Simulation summary

| Crystal | Space group | System | Functional | Result |
|---|---|---|---|---|
| zinc-blende Si0.5Ge0.5(110) slab | - | 7.9 Å film with H-terminated surfaces | vdW-DF-cx | surface energy relative to the bulk and H2 molecules 0.303 J/m² |
| Pb2SSe | P4/nmm | (100) surface, 4.3 Å film | DFT (LDA) | surface energy 0.4 J/m² |
| TiNiSi4(11-20) slab | R-3m, rhombohedral | 5.5 Å thick film | DFT-PBEsol | work function 4.7 eV |
| SnSb2Se2Te2 | R3m, rhombohedral | - | DFT (LDA) | shear modulus (Hill average) 27.11 GPa; Young's modulus (Hill average) 67.52 GPa; elastic constant C11 92.22 GPa; elastic constant C12 25.45 GPa; elastic constant C13 30.07 GPa; elastic constant C33 53.19 GPa |